First-principles data

Zr3CoIr2Al3 (P-62m), recoil-free γ-ray resonance absorption by iridium-193
functional: r2SCAN
Mössbauer quadrupole splitting of iridium: 6.34 mm/s
principal component of the electric field gradient at the iridium site: 41.1 ×10²¹ V/m²
iridium electric field gradient (EFG) asymmetry parameter: 0.00

Co3AuSb12 (R-3), recoil-free γ-ray resonance absorption by gold-197
functional: r2SCAN+rVV10
Mössbauer quadrupole splitting of gold: -0.15 mm/s
principal component of the electric field gradient at the gold site: -1.38 ×10²¹ V/m²
gold electric field gradient (EFG) asymmetry parameter: 0.00

AgAuZn4 (C2/m), 197Au Mössbauer spectrum
functional: r2SCAN
Mössbauer quadrupole splitting of gold: -0.98 mm/s
principal component of the electric field gradient at the gold site: -9.16 ×10²¹ V/m²
gold electric field gradient (EFG) asymmetry parameter: 0.28

NiAuAs4 (P21/c), recoil-free γ-ray resonance absorption by gold-197
functional: r2SCAN
Mössbauer quadrupole splitting of gold: 0.32 mm/s
principal component of the electric field gradient at the gold site: 2.94 ×10²¹ V/m²
gold electric field gradient (EFG) asymmetry parameter: 0.30

Ni2IrZn8 (Cmmm), recoil-free γ-ray resonance absorption by iridium-193
functional: r2SCAN
Mössbauer quadrupole splitting of iridium: 2.79 mm/s
principal component of the electric field gradient at the iridium site: 16.3 ×10²¹ V/m²
iridium electric field gradient (EFG) asymmetry parameter: 0.85

Sr2ZnIrO6 (P-1), recoil-free γ-ray resonance absorption by iridium-193
functional: r2SCAN
Mössbauer quadrupole splitting of iridium: 0.30 mm/s
principal component of the electric field gradient at the iridium site: 1.96 ×10²¹ V/m²
iridium electric field gradient (EFG) asymmetry parameter: 0.07

Ca2NiIrZn (Imm2), recoil-free γ-ray resonance absorption by iridium-193
functional: r2SCAN
Mössbauer quadrupole splitting of iridium: -4.03 mm/s
principal component of the electric field gradient at the iridium site: -24.7 ×10²¹ V/m²
iridium electric field gradient (EFG) asymmetry parameter: 0.60

Fe2PtAu (Pmmm), 197Au Mössbauer spectrum
functional: r2SCAN
Mössbauer quadrupole splitting of gold: -0.91 mm/s
principal component of the electric field gradient at the gold site: -8.26 ×10²¹ V/m²
gold electric field gradient (EFG) asymmetry parameter: 0.51

Y2Ni4IrGa3 (P-4m2), 193Ir Mössbauer spectrum
functional: r2SCAN
Mössbauer quadrupole splitting of iridium: -1.63 mm/s
principal component of the electric field gradient at the iridium site: -10.6 ×10²¹ V/m²
iridium electric field gradient (EFG) asymmetry parameter: 0.00

Ti6Ir2In (C2/m), recoil-free γ-ray resonance absorption by iridium-193
functional: r2SCAN
Mössbauer quadrupole splitting of iridium: 1.83 mm/s
principal component of the electric field gradient at the iridium site: 11.3 ×10²¹ V/m²
iridium electric field gradient (EFG) asymmetry parameter: 0.55

Pd9AuBi2 (P4/mmm), 197Au Mössbauer spectrum
functional: r2SCAN
Mössbauer quadrupole splitting of gold: 0.01 mm/s

La5Au2N2 (Ima2), recoil-free γ-ray resonance absorption by gold-197
functional: r2SCAN+rVV10
Mössbauer quadrupole splitting of gold: 2.07 mm/s
principal component of the electric field gradient at the gold site: 17.8 ×10²¹ V/m²
gold electric field gradient (EFG) asymmetry parameter: 0.77

AgAu2GeTe4 (I-42m), recoil-free γ-ray resonance absorption by gold-197
functional: r2SCAN+rVV10
Mössbauer quadrupole splitting of gold: -0.19 mm/s
principal component of the electric field gradient at the gold site: -1.78 ×10²¹ V/m²
gold electric field gradient (EFG) asymmetry parameter: 0.00

TiV2Ir (P42/mmc), recoil-free γ-ray resonance absorption by iridium-193
functional: r2SCAN
Mössbauer quadrupole splitting of iridium: -1.15 mm/s
principal component of the electric field gradient at the iridium site: -7.47 ×10²¹ V/m²
iridium electric field gradient (EFG) asymmetry parameter: 0.03

AgAuTe2 (C2/m), 197Au Mössbauer spectrum
functional: r2SCAN+rVV10
Mössbauer quadrupole splitting of gold: -2.42 mm/s
principal component of the electric field gradient at the gold site: -22.8 ×10²¹ V/m²
gold electric field gradient (EFG) asymmetry parameter: 0.11

KNaIrF6 (P312), 193Ir Mössbauer spectrum
functional: r2SCAN
Mössbauer quadrupole splitting of iridium: 7.01 mm/s
principal component of the electric field gradient at the iridium site: 45.5 ×10²¹ V/m²
iridium electric field gradient (EFG) asymmetry parameter: 0.00

NaAuI6 (P-1), recoil-free γ-ray resonance absorption by gold-197
functional: r2SCAN+rVV10
Mössbauer quadrupole splitting of gold: 1.09 mm/s
principal component of the electric field gradient at the gold site: 10.1 ×10²¹ V/m²
gold electric field gradient (EFG) asymmetry parameter: 0.36

CsAu2AsSe4 (I222), recoil-free γ-ray resonance absorption by gold-197
functional: r2SCAN+rVV10
Mössbauer quadrupole splitting of gold: -4.64 mm/s
principal component of the electric field gradient at the gold site: -43.2 ×10²¹ V/m²
gold electric field gradient (EFG) asymmetry parameter: 0.28

ZrAu2Zn3 (P6/mmm), recoil-free γ-ray resonance absorption by gold-197
functional: r2SCAN
Mössbauer quadrupole splitting of gold: -1.11 mm/s
principal component of the electric field gradient at the gold site: -10.4 ×10²¹ V/m²
gold electric field gradient (EFG) asymmetry parameter: 0.00

HoAu3Al7 (R-3c), recoil-free γ-ray resonance absorption by gold-197
functional: r2SCAN
Mössbauer quadrupole splitting of gold: -0.71 mm/s
principal component of the electric field gradient at the gold site: -6.02 ×10²¹ V/m²
gold electric field gradient (EFG) asymmetry parameter: 0.85

LaIrB (Cmce), recoil-free γ-ray resonance absorption by iridium-193
functional: r2SCAN
Mössbauer quadrupole splitting of iridium: 7.55 mm/s
principal component of the electric field gradient at the iridium site: 42.6 ×10²¹ V/m²
iridium electric field gradient (EFG) asymmetry parameter: 0.98

Au2SnBi (Pmmn), 197Au Mössbauer spectrum
functional: r2SCAN+rVV10
Mössbauer quadrupole splitting of gold: -1.42 mm/s
principal component of the electric field gradient at the gold site: -13.3 ×10²¹ V/m²
gold electric field gradient (EFG) asymmetry parameter: 0.19

Ba2Ir2In3 (C2/m), recoil-free γ-ray resonance absorption by iridium-193
functional: r2SCAN
Mössbauer quadrupole splitting of iridium: 4.20 mm/s
principal component of the electric field gradient at the iridium site: 25.3 ×10²¹ V/m²
iridium electric field gradient (EFG) asymmetry parameter: 0.69

CaYAu4Zn2 (P4/mmm), recoil-free γ-ray resonance absorption by gold-197
functional: r2SCAN
Mössbauer quadrupole splitting of gold: -0.22 mm/s
principal component of the electric field gradient at the gold site: -1.88 ×10²¹ V/m²
gold electric field gradient (EFG) asymmetry parameter: 0.75

LiIr (P-6m2), recoil-free γ-ray resonance absorption by iridium-193
functional: r2SCAN
Mössbauer quadrupole splitting of iridium: 3.62 mm/s
principal component of the electric field gradient at the iridium site: 23.5 ×10²¹ V/m²
iridium electric field gradient (EFG) asymmetry parameter: 0.00

Zr2Pd3Au3 (R32), recoil-free γ-ray resonance absorption by gold-197
functional: r2SCAN
Mössbauer quadrupole splitting of gold: -2.23 mm/s
principal component of the electric field gradient at the gold site: -21.0 ×10²¹ V/m²
gold electric field gradient (EFG) asymmetry parameter: 0.01

Ba4AuIn2 (I4/mmm), recoil-free γ-ray resonance absorption by gold-197
functional: r2SCAN
Mössbauer quadrupole splitting of gold: -0.61 mm/s
principal component of the electric field gradient at the gold site: -5.74 ×10²¹ V/m²
gold electric field gradient (EFG) asymmetry parameter: 0.00

LaRuIrGa2 (I-4m2), 193Ir Mössbauer spectrum
functional: r2SCAN
Mössbauer quadrupole splitting of iridium: 4.63 mm/s
principal component of the electric field gradient at the iridium site: 30.0 ×10²¹ V/m²
iridium electric field gradient (EFG) asymmetry parameter: 0.00

CaAuGa3 (Cmcm), 197Au Mössbauer spectrum
functional: r2SCAN
Mössbauer quadrupole splitting of gold: -1.49 mm/s
principal component of the electric field gradient at the gold site: -13.8 ×10²¹ V/m²
gold electric field gradient (EFG) asymmetry parameter: 0.33

YAuS2 (R-3m), recoil-free γ-ray resonance absorption by gold-197
functional: r2SCAN+rVV10
Mössbauer quadrupole splitting of gold: -5.14 mm/s
principal component of the electric field gradient at the gold site: -48.5 ×10²¹ V/m²
gold electric field gradient (EFG) asymmetry parameter: 0.00

Y6IrGe2 (P-62m), recoil-free γ-ray resonance absorption by iridium-193
functional: r2SCAN
Mössbauer quadrupole splitting of iridium: 2.18 mm/s
principal component of the electric field gradient at the iridium site: 14.2 ×10²¹ V/m²
iridium electric field gradient (EFG) asymmetry parameter: 0.00

BaCaAuSi3 (Fmmm), recoil-free γ-ray resonance absorption by gold-197
functional: r2SCAN
Mössbauer quadrupole splitting of gold: 4.19 mm/s
principal component of the electric field gradient at the gold site: 38.8 ×10²¹ V/m²
gold electric field gradient (EFG) asymmetry parameter: 0.31